Calculated properties

Calculations on monoclinic AgNaRbCl3 (space group P2_1/m) with r²SCAN+rVV10 yield a volume per atom of 26 Å³ per atom.